Simulation summary

According to r2SCAN, MgLa3Al2 [P-3m1] has a formation energy of -0.31 eV/atom.
At the HSE06 level, W3V4 [I4/mmm] (remark: doubtful: it includes the strain energy of another functional's geometry) shows a formation energy of -0.06 eV/atom.